Zr$_{2}$GeC MAX phase (P6$_{3}$/mmc, #194); DFT-PBEsol; single-crystal elastic constant C33 265.5 GPa; single-crystal elastic constant C44 107.9 GPa; polycrystalline Poisson's ratio ν (Hill average) 0.251; longitudinal sound speed in the polycrystalline material 6.376 km s⁻¹; polycrystalline shear wave velocity 3.678 km s⁻¹; elastic Debye temperature θ$_{D}$ 481.2 K
InAlSe$_{2}$ (R$\bar{3}$m, #166); DFT (r2SCAN); single-crystal elastic constant C33 91.81 GPa; single-crystal elastic constant C44 16.97 GPa; polycrystalline Poisson's ratio ν (Hill average) 0.300; longitudinal sound speed in the polycrystalline material 3.978 km s⁻¹; polycrystalline shear wave velocity 2.125 km s⁻¹; elastic Debye temperature θ$_{D}$ 246.6 K
BaV$_{5}$O$_{8}$ (P4/m, #83); DFT-PBEsol; single-crystal elastic constant C33 538.8 GPa; single-crystal elastic constant C44 122.4 GPa; polycrystalline Poisson's ratio ν (Hill average) 0.247; longitudinal sound speed in the polycrystalline material 7.820 km s⁻¹; polycrystalline shear wave velocity 4.531 km s⁻¹; elastic Debye temperature θ$_{D}$ 684.2 K
SrCdS$_{2}$O$_{8}$ (R$\bar{3}$, #148); DFT (r2SCAN); single-crystal elastic constant C33 77.78 GPa; single-crystal elastic constant C44 40.04 GPa; polycrystalline Poisson's ratio ν (Hill average) 0.294; longitudinal sound speed in the polycrystalline material 4.973 km s⁻¹; polycrystalline shear wave velocity 2.686 km s⁻¹; elastic Debye temperature θ$_{D}$ 384.1 K
La$_{2}$TaPt$_{4}$Si$_{3}$ (P$\bar{4}$m2, #115), with the lattice vectors of Ca$_{2}$TaPt$_{4}$Si$_{3}$; DFT-PBEsol; single-crystal elastic constant C33 250.3 GPa; single-crystal elastic constant C44 77.71 GPa; polycrystalline Poisson's ratio ν (Hill average) 0.392; longitudinal sound speed in the polycrystalline material 4.493 km s⁻¹; polycrystalline shear wave velocity 1.893 km s⁻¹; elastic Debye temperature θ$_{D}$ 244.5 K
ScNbNi4Al2 (P-6m2); DFT (r2SCAN); single-crystal elastic constant C33 239.6 GPa; single-crystal elastic constant C44 54.18 GPa; polycrystalline Poisson's ratio ν (Hill average) 0.315; longitudinal sound speed in the polycrystalline material 6.162 km s⁻¹; polycrystalline shear wave velocity 3.204 km s⁻¹; elastic Debye temperature θ$_{D}$ 444.2 K
Lu4SnSiS2 (I-4m2); DFT (r2SCAN); single-crystal elastic constant C33 179.6 GPa; single-crystal elastic constant C44 36.77 GPa; polycrystalline Poisson's ratio ν (Hill average) 0.219; longitudinal sound speed in the polycrystalline material 4.203 km s⁻¹; polycrystalline shear wave velocity 2.522 km s⁻¹; elastic Debye temperature θ$_{D}$ 292.8 K
AlAsS$_{4}$ (I$\bar{4}$, #82); hybrid DFT (HSE06); single-crystal elastic constant C33 37.79 GPa; single-crystal elastic constant C44 22.75 GPa; polycrystalline Poisson's ratio ν (Hill average) 0.221; longitudinal sound speed in the polycrystalline material 3.938 km s⁻¹; polycrystalline shear wave velocity 2.357 km s⁻¹; elastic Debye temperature θ$_{D}$ 266.8 K